C in Fd-3m, Pd on C's site, charge 0, spin 1, about C3v symmetry, nucleus: C with 4 C at 1.48 to 1.56 Å, 2.59 Å from the atom with the most spin, mean of 6 alike by DFT-HSE06 -> ¹³C hyperfine A-tensor eigenvalue closest to zero -4.05 MHz, principal ¹³C hyperfine coupling constant of intermediate magnitude -5.45 MHz, ¹³C hyperfine tensor eigenvalue with the largest absolute value -6.55 MHz, core spin-polarisation contribution to the ¹³C Fermi contact term 0.75 MHz
4H-SiC in P63mc, B on C's site next to S on C's site, 4H polytype, charge 0, spin 1/2, on the hexagonal site of C and the quasi-cubic site of C, about C1 symmetry, nucleus: C with 4 Si at 1.88 to 1.89 Å, 3.56 Å from the atom with the most spin by DFT-HSE06 (remark: probably depends on the cell's size) -> ¹³C hyperfine A-tensor eigenvalue closest to zero 27.4 MHz, principal ¹³C hyperfine coupling constant of intermediate magnitude 27.6 MHz, ¹³C hyperfine tensor eigenvalue with the largest absolute value 28.0 MHz, core spin-polarisation contribution to the ¹³C Fermi contact term 0.89 MHz